Ga2AsSb (P3m1), at 6 GPa
functional: GGA-PBEsol
remark: without LO-TO splitting
maximum zone-center phonon frequency (no LO-TO splitting): 280 cm-1

HfSnO4 (Cmmm, orthorhombic), pressure: 9 GPa
functional: r²SCAN
remark: without LO-TO splitting
maximum zone-center phonon frequency (no LO-TO splitting): 832 cm-1

CaNi2AgZn2 (P-3m1, trigonal), same cell size and shape as CaAu2AgZn2
functional: GGA-PBEsol
remark: without LO-TO splitting
maximum zone-center phonon frequency (no LO-TO splitting): 196 cm-1

Pb2SnBr6 (R-3m, rhombohedral), pressure: 2 GPa
functional: rVV10
remark: without LO-TO splitting
maximum zone-center phonon frequency (no LO-TO splitting): 165 cm-1